Calculated properties

Compound	Symmetry	Theory	Theoretical band gap [eV]
ordered Cs₀.₅Rb₀.₅MgBi	P4mm	HSE06	1.02
Si2SSe3	Cm	HSEsol	3.10
barium palladium antimonide BaPdSb₂	Cmcm	HISS	0.00
Ag₂GeHgS₄	I-42m	evGW@r²SCAN	1.25